According to r2SCAN+rVV10, the 2D heterostructure Bi2Te2Se/molybdenum disulfide has an interfacial binding energy (E_b) of 15.53 meV Å⁻², an interfacial distance of 3.511 angstrom and an interfacial dipole of -0.075 eV. According to r2SCAN+rVV10, the 2D heterostructure MoxW1−xTe2 (x = 0.25)/molybdenum disulfide has an interfacial binding energy (E_b) of 17.65 meV Å⁻², an interfacial distance of 3.628 angstrom and an interfacial dipole of -0.11 eV. According to r2SCAN+rVV10, the 2D heterostructure In2Se3-oct/platinum ditelluride (remark: unreliable, as it has next to no gap) has an interfacial binding energy (E_b) of 15.03 meV Å⁻², an interfacial distance of 3.519 angstrom and an interfacial dipole of 0.39 eV. According to r2SCAN+rVV10, the 2D heterostructure PtTeS/PtTeSe has an interfacial binding energy (E_b) of 15.65 meV Å⁻², an interfacial distance of 3.196 angstrom and an interfacial dipole of 0.201 eV. At the r2SCAN+rVV10 level, the 2D heterostructure In2Se3-oct/zirconium triselenide (remark: unreliable, as it has next to no gap) shows an interfacial binding energy (E_b) of 14.56 meV Å⁻², an interfacial distance of 3.503 angstrom and an interfacial dipole of 0.313 eV. At the r2SCAN+rVV10 level, the 2D heterostructure zirconium diselenide/tungsten ditelluride (remark: unreliable, as it has next to no gap) shows an interfacial binding energy (E_b) of 16.06 meV Å⁻², an interfacial distance of 3.61 angstrom and an interfacial dipole of 0.232 eV. According to r2SCAN+rVV10, the 2D heterostructure platinum ditelluride/WTeS has an interfacial binding energy (E_b) of 16.28 meV Å⁻², an interfacial distance of 3.531 angstrom and an interfacial dipole of -0.136 eV. At the r2SCAN+rVV10 level, InSe on GaSe shows an interfacial binding energy (E_b) of 11.74 meV Å⁻², an interfacial distance of 3.525 angstrom and an interfacial dipole of 0.042 eV.